At the revPBE+D3(BJ) level, NaGaSiGeO6 [C2] (remark: doubtful: it includes the strain energy of another functional's geometry) shows a ΔH_mix relative to NaGaSi2O6 (C2/c) and NaGaGe2O6 (C2/c) of 4.872 meV atom⁻¹.